Calculated properties

Q: What does r²SCAN give for a neutral Ge vacancy defect (site 1 of 2) in ordered Hf0.5Zr0.5GeO4 [I-4] (supercell of 24 atoms)?
A: The total spin moment ms of the cell is 4 μ_B and the largest atomic spin magnetic moment is 0.759 μ_B.